Calculated properties

[scalar-relativistic r²SCAN] an isolated pair of neutral S and Os atoms, lowest electronic state found, spin-unrestricted: net number of unpaired spins (0.7 Å apart) = 2, net number of unpaired spins (0.8 Å apart) = 2, net number of unpaired spins (0.9 Å apart) = 2, net number of unpaired spins (1 Å apart) = 2, net number of unpaired spins (1.1 Å apart) = 2, net number of unpaired spins (1.2 Å apart) = 0.00